Calculated properties

Task: estimate the harmonic transition-state theory on optB88-vdW//rev-vdW-DF2 result for the reaction Ru(cymene)* + O* → Ru* + cyclo[C(CH(CH3)2)CHCHC(CH3)(O)CHCH]* on Ru(10-15) (cymene: p-cymene) (remark: the same calculation in rev-vdW-DF2 missed its lab check on barriers; only an estimate, as no saddle converged).
Answer: log10 of the forward rate constant in site⁻¹ s⁻¹ at 200 °C and unit coverages -18.5, log10 of the forward rate constant in site⁻¹ s⁻¹ at 300 °C and unit coverages -13.1, log10 of the forward rate constant in site⁻¹ s⁻¹ at 400 °C and unit coverages -9.3 and log10 of the reverse reaction rate per site in s⁻¹ at unit coverages and 300 °C 0.8

Q: What does harmonic transition-state theory on RPBE//rev-vdW-DF2 give for the reaction CH2NC* + O* → CHNC* + OH* on the Mo(111) surface?
A: The log10 of the forward rate constant in site⁻¹ s⁻¹ at 200 °C and unit coverages is 4.7, the log10 of the forward rate constant in site⁻¹ s⁻¹ at 300 °C and unit coverages is 6.2, the log10 of the forward rate constant in site⁻¹ s⁻¹ at 400 °C and unit coverages is 7.2 and the log10 of the reverse reaction rate per site in s⁻¹ at unit coverages and 300 °C is 5.7.